[DFT (r2SCAN)] BaZnAlF7 (space group P2_1/c, no. 14): quadrupole coupling size (Zn) = 6.46 MHz, highest NQR line (Zn) = 1.83 MHz, field gradient Vzz (Al) = 0.76 ×10²¹ V/m², field gradient's asymmetry (Al) = 0.33, quadrupole coupling size (Al) = 2.71 MHz, highest NQR line (Al) = 0.796 MHz
[DFT (r2SCAN)] MgPtSi (space group Pnma, no. 62): interband ε2 (0.5 eV) = 28, interband ε2 (0.75 eV) = 28, interband ε2 (1 eV) = 28, interband ε2 (1.25 eV) = 26, interband ε2 (1.5 eV) = 25, interband ε2 (2 eV) = 18
[DFT (r2SCAN)] TaVGeC (space group P6_3mc, no. 186): plasma frequency = 4.16 eV, rms Fermi velocity = 4.72 ×10⁵ m/s, resistivity times mean free path = 15.0 ×10⁻¹⁶ Ω m², lowest plasma frequency = 4.11 eV, highest plasma frequency = 4.26 eV, resistivity times mean free path along best axis = 14.9 ×10⁻¹⁶ Ω m²
[r²SCAN+rVV10] KYZnBr6 (space group P-31c, no. 163): mean electron effective mass = 1.30 electron masses
[DFT (r2SCAN)] CaLaIn (space group P3m1, no. 156): calculated band gap = 0.0 eV
[hybrid DFT (HSE06)] Rb2AgF4 (space group I4/mmm, no. 139): calculated band gap = 0.1 eV
[r²SCAN+rVV10] Cs2LiAcCl6 (space group Fm-3m, no. 225): calculated least direct gap = 5.94 eV, calculated band gap with spin-orbit coupling = 5.91 eV
[DFT (r2SCAN)] LaRhSbO6 (space group P312, no. 149), 121Sb Mössbauer effect: isomer shift against InSb (Sb) = 7.01 mm/s, quadrupole coupling (Sb) = -3.21 mm/s, field gradient Vzz (Sb) = 7.32 ×10²¹ V/m², field gradient's asymmetry (Sb) = 0.16
[DFT (r2SCAN)] TlAc2InO6 (space group P21/c): volume = 15 Å³ per atom
[DFT (r2SCAN)] Ba3PdPt (space group C2/m, no. 12): field gradient Vzz (Pd) = -7.77 ×10²¹ V/m², field gradient's asymmetry (Pd) = 0.67, quadrupole coupling size (Pd) = 124 MHz, highest NQR line (Pd) = 34.7 MHz
[hybrid DFT (HSE06)] TlUSe2Cl (space group P21/m): calculated band gap = 2.3 eV
[DFT (r2SCAN)] MoPd12Zn3 (space group P4/mmm, no. 123): wavelength (dip in reflectance) = 560 nm, reflectance (dip in reflectance) = 59 %
[DFT (r2SCAN)] Gd11Y5O24 (space group C2): electrons per atom (filled shells, O 2p) = 4.9, band centre from the valence band top (filled shells, O 2p) = -1.51 eV
[DFT (r2SCAN)] Cu3Te2S2 (space group C2/m): resistivity times mean free path along worst axis = 32.3 ×10⁻¹⁶ Ω m²
[DFT (r2SCAN)] MoFeNi6 (space group P4/mmm, no. 123): net magnetic moment = 0.7 μB per atom
[DFT (r2SCAN)] SrAgIn11 (space group C2/m, no. 12): colour CIELAB (L*) = 93, colour CIELAB (a*) = 0.00, colour CIELAB (b*) = -1, colour CIELAB (C*) = 1